Computed values

| formula | space group | system | method | remark | result |
|---|---|---|---|---|---|
| gas-phase reaction SiH3(OEt) → SiH2 + EtOH | - | - | PBE0-D3(BJ) | not checked against measurements | reaction enthalpy at 298 K 317.7 kJ/mol; reaction entropy at 298 K and 1 bar 153 J/(mol K) |
| α-cristobalite SiO2(101) with 4.9 single silanols per nm² | - | Zr atom (in C9H24N3Zr; bonded to 3 N, and to 2 O of the surface) of the adsorbed product of the step O-H* + Zr(NEtMe)4 → O-Zr(NEtMe)3* + HNEtMe, coverage 0.61 per nm² | PBEsol ΔSCF on r2SCAN+rVV10 geometries | not checked against measurements; the product may have lower forms; less sure for a transition metal in a compound | core-level Zr 3d5/2 binding-energy shift (relative to Zr bonded to 4 N in gaseous Zr(NEtMe)4) 0.86 eV |
| fluorinated (1̄11) face of monoclinic-phase HfO₂ carrying 18.3 fluorine atoms per square nanometer | - | C atom (in CH3Al; bonded to 3 H and Al) of reacted AlMe3 (split into CH3Al (on F) and C2H6 (with no bond to the surface)), adsorbed at a surface density of 0.76 × 10¹⁴ per cm² | r2SCAN ΔSCF on r2SCAN+rVV10 geometries | not checked against measurements; the surface is metastable, as it has a lower form; other products may be lower | core-level C 1s binding-energy shift (relative to C bonded to 3 H and Al in gaseous AlMe3) 1.39 eV; initial-state part of the C 1s shift (relative to C bonded to 3 H and Al in gaseous AlMe3) 2.08 eV; final-state (screening) part of the C 1s shift (relative to C bonded to 3 H and Al in gaseous AlMe3) -0.69 eV |
| bare MgO(100) | - | etch step *MgBr + HBr(g) → *MgBr-Br + H (on 1 O) (HBr splitting its H-Br bond; once the site has reacted with 1 HBr), 1.41 nm² cell | rev-vdW-DF2//r2SCAN+rVV10 | not checked against measurements; a barrierless path may exist; a lower path may exist | activation barrier (from the adsorbed state) 0.31 eV; transition-state energy (relative to the separated reactants) -0.36 eV |
| atomic F adsorbed on bare diamond(100), with symmetric dimers (2×1) | - | adsorbate surface density 0.99 × 10¹⁸ m⁻² | r2SCAN+rVV10 | - | deformation energy of the surface 0.76 eV; interaction energy of the deformed adsorbate and surface -5.42 eV; nonlocal dispersion term of the adsorption energy -0.09 eV; zero-point energy change on adsorption 0.08 eV; highest harmonic wavenumber of the adsorbate 1146 cm-1 |
| F_Se point defect in suspended monolayer 2H-WSe₂ | - | - | DFT-HSE06 | not checked against measurements | formation energy when neutral (from F2 gas and solid Se) -0.15 eV |
| 4H-SiC (space group P6₃mc) in which B replaces 6.25% of the Si atoms (3.0×10²¹ cm⁻³) | - | periodic supercell, dopant charge state q = 0, h site next to 4 C, undoped r2SCAN cell parameters, site point group 3m, SOC not included | LAK on r2SCAN geometries | the same calculation in HSE06 missed its lab check; another form is close in energy, and other methods may prefer it | calculated change in the band gap (undoped host with as many holes in jellium) 0.077 eV; optical effective mass (undoped host with as many holes in jellium) 1.13 m_e; unscreened plasma energy (undoped host with as many holes in jellium) 1.92 eV |
| indium(III) arsenide (InAs) | - | In-site Er, charge state 0, defect concentration 1×10²⁰ cm⁻³, T = 300 K, within the RTA | r2SCAN + T-matrix and Boltzmann transport | this method missed its lab check; the host's gap nearly or wholly closes in this functional | phonon frequency (below which 50% of the heat is carried) 0.95 THz; phonon mean free path (below which 50% of the heat is carried) 260 nm |
| a-In–Ga–Zn–O with cation ratio In:Ga:Zn = 1:2:1 | - | O atom (bonded to 2 Ga; to 1 In and 2 Ga without the defect; 2.70 Å from the defect) at an O vacancy (charge 0; the missing O was bonded to 1 In and 2 Ga; nearest metals In at 1.6 Å, Ga at 1.7 Å, Ga at 2.1 Å, Ga at 3.5 Å and Ga at 3.7 Å) | DFT-r2SCAN | such values missed their lab check; a learned potential made the glass; the sign means little, as η is near 1 | quadrupole coupling C_Q of ¹⁷O -4.76 MHz; field-gradient asymmetry η 0.92 |
| GaAl3P4 | P-43m | Mo on Al's site, an ordered alloy, with the pure elements as reservoirs | DFT-HSE06 | a hybrid suits this metal reservoir poorly; not checked against measurements | formation energy with Fermi level in mid gap 2.92 eV; most stable charge with Fermi level in mid gap 1 e; formation energy with Fermi level at valence band top (charge +1) 1.77 eV; formation energy with Fermi level at valence band top (charge 0) 3.04 eV; formation energy with Fermi level at valence band top (charge -1) 5.06 eV |
| a-In–Ga–Zn–O with cation ratio In:Ga:Zn = 4:2:3 | - | O atom (of a hydroxyl; neighbours Zn at 2.02 Å (which has 5 O), Zn at 2.03 Å (4 O), In at 2.45 Å (6 O); H at 0.973 Å; 0.97 Å from the defect) at interstitial H (charge +1; as a hydroxyl; nearest metals Zn at 2.4 Å, In at 2.5 Å, Zn at 2.5 Å, In at 2.6 Å and In at 2.6 Å) | r2SCAN ΔSCF | a learned potential made the glass; without the cell's charged background, about 0.2 eV higher per unit of positive charge | core-level O 1s binding-energy shift (relative to its element's mean in the defect-free film) 1.53 eV |
| amorphous InGaZnO4 of low density (5.24 g/cm³) | - | Ga atom (neighbours O at 1.81, 1.83 and 1.85 Å; H at 1.64 Å; nearest metal Zn at 2.74 Å; 1.64 Å from the defect) at an O vacancy holding one H (charge -1; as H on metal; the missing O was bonded to 2 Ga and 1 Zn; nearest metals Ga at 1.8 Å, Ga at 1.9 Å, Zn at 2.4 Å, Zn at 3.1 Å and Zn at 3.3 Å) | r2SCAN ΔSCF | not checked against measurements; a learned potential made the glass; metals trap two of the electrons, and in HSE06 such forms are almost never as stable as charge +1; without the cell's charged background, about 0.2 eV higher per unit of positive charge | core-level Ga 2p binding-energy shift (relative to its element's mean in the defect-free film) 0.16 eV |
| bare ruthenium(0001) | - | reaction Ru(tmm)(CO)3 → C7H5O3Ru* + H* (by C-H scission; Ru(tmm)(CO)3 = tricarbonyl(trimethylenemethane)ruthenium) at a full inhibitor layer of benzenethiol (bound by PhSH → C6H5* + S* + ½ H2; 1.9 per nm²), cell footprint 1.57 nm² | r2SCAN+rVV10 | the inhibitors move aside, over an unknown barrier | reacting C-H distance at the transition state 1.59 Å; reacting H-Ru distance at the transition state 1.62 Å; reacting C-Ru distance at the transition state 2.13 Å |
| Al–N(CH₃)₂ bond scission in Al(N(CH₃)₂)(Me-amd)* yielding Al(Me-amd)* + N(CH₃)₂* on NiAl(110) with Al/Ni termination | - | Me-amd: N,N'-dimethylacetamidinate | harmonic transition-state theory on RPBE//rev-vdW-DF2 | - | log10 of the forward rate constant in s⁻¹ (200 °C) 4.5; log10 of the forward rate constant in s⁻¹ (300 °C) 6.1; log10 of the forward rate constant in s⁻¹ (400 °C) 7.2; log10 of the backward rate constant in s⁻¹ (300 °C, per site at unit coverages) 11.3 |
| shorted MIM capacitor with a wurtzite Al₀.₆₇Sc₀.₃₃N(0001) dielectric and Pt(111) electrodes | - | 8 cation planes thick, ordered alloy with zigzag chains of the rarer cation, fcc Pt strained to fit the film, abrupt single-domain model, with Si in place of all the outermost cations at its top interface, polarized away from the top interface | LDA on r2SCAN+rVV10 geometries | not checked against measurements | out-of-plane electric field in the film (negative if it opposes the polarization) 1.9 MV/cm |
| antipolar Pbca-HfO₂ with 9.38% of the host cations replaced by calcium and 4.69% of the oxygen sites left vacant to compensate | - | fully relaxed Hf₂₉Ca₃O₆₁ supercell, one special quasi-random structure | r2SCAN+rVV10 | - | mean Bader charge of Ca 1.59 e; mean Bader charge of Hf 2.72 e; mean Bader charge of O -1.37 e |